- hydroxylated (101) face of α-cristobalite SiO₂ with 4.9 OH nm⁻² present as single silanols, band of the Si-O stretch of OH bonded to Si (mixed with the bend of OH bonded to Si; motion of the slab's own bonds; 5 modes per cell) at the reacting site before the step O-H* + Ir(EtCp)(cod) → O-Ir(cod)* + EtCpH (cod = 1,5-cyclooctadiene), 1.6 nm² cell: rev-vdW-DF2 (remark: such values missed their lab check in r2SCAN+rVV10) harmonic wavenumber (intensity-weighted mean) 894 cm-1